Computed values

* Zn6STe5 (P3m1), -1.5% biaxial strain in the (10-10) plane: PET-OMat-S (machine-learned potential) mean atomic volume 27 A^3/atom